DFT results

* As_Al near the Al₂O₃/cation-terminated In₀.₅Ga₀.₅As(001) interface, 3.2 Å into the amorphous Al2O3 from interface 1, the upper cation-terminated (001) face of In0.5Ga0.5As against Al2O3, at a site bonded to 4 O: HISS (remark: one site in one model; shallow levels aren't counted) energetically favoured charge state with E_F at the top of the In₀.₅Ga₀.₅As valence band 2 e, lowest-energy charge state with the Fermi level at the In₀.₅Ga₀.₅As CBM 0.00 e